Formula  Case  Method  Remark  Insertion energy of the intact molecule from the gas phase to a site beside the bond in the empty glass [eV]
a-SiCN:H (39 at.% H, Si36N22C28H54)  reaction Si-N + HF → Si-F + H-N of one molecule with one Si-N bond, for one typical 1.72 Å bond joining the target Si (neighbors: 3 N, 1 C) to the leaving N (neighbors: 1 H, 2 Si, angles to this bond 118° and 128°)  rev-vdW-DF2 on r2SCAN+rVV10 geometries  not checked against measurements; the glass is a bond-switching model  -0.32
phosphosilicate glass (PSG) with P:Si = 1:8 (Si32P4O74 model)  reaction P=O + HF → P(F)-OH of one molecule with one P=O bond, at a 1.45 Å bond chosen as representative, where the P under attack has four O neighbors at 1.45, 1.57, 1.57 and 1.58 Å and the O of the double bond is bonded to 1 P  r2SCAN on r2SCAN+rVV10 geometries  not checked against measurements; the glass is a bond-switching model  -0.65
porous organosilicate glass (SiCOH) with two methyl groups to three Si (modelled as Si27C18O45H54)  reaction Si-CH3 + HF → Si-F + CH4 of one molecule with one Si-CH3 bond, at one 1.84 Å bond picked as typical, with the attacked Si bonded to 3 O and 1 C, and the leaving C to 3 H and 1 Si at angles of 111°, 111° and 111° to the bond  r2SCAN+rVV10  not checked against measurements; the glass is a bond-switching model  -0.34